BeCd$_{4}$S$_{5}$ (I$\bar{4}$m2, No. 119) by r2SCAN => mean electron mass 0.20 electron masses